crystal; space group; method; remark; result
rhombohedral ScBiS3; R3c, no. 161; PET-OMat-S (machine-learned potential); -; formation energy -1.1 eV per atom
Na2BaP2; I4/mmm; DFT (PBEsol); without LO-TO splitting; highest-frequency Γ mode without LO–TO splitting 398 cm⁻¹
TaRu3; Pm-3m; DFT (r2SCAN); -; intrinsic resistivity at 300 K 13 μΩ cm
Sc2BiS; C2/m; DFT-LDA; -; density of states N(E) averaged over approximately EF ± 0.4 eV 0.552 states/eV per atom